Simulation summary

Q: What does PET-OMAD-S (machine-learned potential) give for Hf3AsPS3 (space group P-6, #174) (remark: doubtful: the cell and its end members may not have kept one structure)?
A: The energy of mixing from Hf3As2S3 and Hf3P2S3 in the P-62m structure is -0.171 meV/atom.